Calculations on BrCd2PSe2Zn2 (P-3m1) with r²SCAN+rVV10 yield a G of 18 GPa and a modulus of elasticity of 48 GPa.

Calculations on Pt2Zr5N4 (P-3m1) with r²SCAN yield a G of 95 GPa and a modulus of elasticity of 248 GPa.

Calculations on D022 NbPd3 with r²SCAN yield a G of 87 GPa and a modulus of elasticity of 229 GPa.

Calculations on V3N2 (vanadium nitride) (R-3c) with r²SCAN yield a G of 137 GPa and a modulus of elasticity of 357 GPa.

With r²SCAN+rVV10, we obtain for ThOs4Sb12 (thorium osmium antimonide) (Im-3) a G of 74 GPa and a modulus of elasticity of 183 GPa.

Calculations on ZnTa3S6 (zinc tantalum sulfide) (P63/mcm) with GGA-PBEsol yield a G of 48 GPa and a modulus of elasticity of 120 GPa.

Calculations on KCrO2 (potassium chromite) (R-3m) with r²SCAN+U yield a G of 81 GPa and a modulus of elasticity of 201 GPa.

Calculations on ordered Rb0.0625K0.1875Li0.75NbO2 (P-3m1) with r²SCAN yield a G of 105 GPa and a modulus of elasticity of 259 GPa.

Calculations on PbCe2ThGe4O16 (P1) with r²SCAN yield a G of 60 GPa and a modulus of elasticity of 160 GPa.

Calculations on F40LiNi7TiY7 (P1) with r²SCAN+U yield a G of 35 GPa and a modulus of elasticity of 94 GPa.

With r²SCAN, we obtain for Mn3FeSi4 (manganese iron silicide) (R3) a G of 113 GPa and a modulus of elasticity of 282 GPa.

With GGA-PBEsol, we obtain for CuBe3AlO5 (copper beryllium aluminum oxide) (P63mc) a G of 117 GPa and a modulus of elasticity of 295 GPa.

With r²SCAN, we obtain for TiFe2Co2Ni (P4/nmm) a G of 81 GPa and a modulus of elasticity of 211 GPa.

With r²SCAN+U+rVV10, we obtain for CsCu3O4 (cesium copper oxide) (P4/mmm) a G of 26 GPa and a modulus of elasticity of 66 GPa.

With r²SCAN, we obtain for ordered Ba0.5Ca0.5La3Cu2N4 (Amm2) a G of 52 GPa and a modulus of elasticity of 134 GPa.

With r²SCAN, we obtain for TiSi31 (I-43m) a G of 55 GPa and a modulus of elasticity of 137 GPa.